First-principles data

| crystal | symmetry | case | method | result |
|---|---|---|---|---|
| Lu2Sn2O7 | No. 227 | Sb dopant on a Sn site (Sb_{Sn}), under the most favorable growth conditions for the defect | r2SCAN with HSE06 band edges | formation energy with the Fermi level at midgap -0.97 eV |
| NiCoAsO6 | No. 163 | (10-10) face, outermost layer CoO2 (out of CoAsO4), subsurface AsO2 (out of CoAsO4) and Ni2O4 | r²SCAN | vertical relaxation of surface oxygen (negative towards the centre of the slab) -0.04 Å; vertical relaxation of surface cobalt (negative towards the centre of the slab) -0.23 Å |
| Sr2SnO4 | No. 64 | (010) face, outermost layer O, subsurface Sr | r²SCAN | occupied surface-state energy referenced to the valence band top 0.21 eV; offset of the empty surface band minimum below the bulk CBM 0.17 eV; mean in-plane tensile surface stress 1.7 N/m |
| GaZr2(PO4)3 | No. 167 | (11-20) face, outermost layer 2 O, subsurface a half-occupied layer of O, P, a half-occupied layer of O, 2 P, 2 O and 4 O, from the bulk band edges | HSE06 | CBM depth below vacuum 5.48 eV |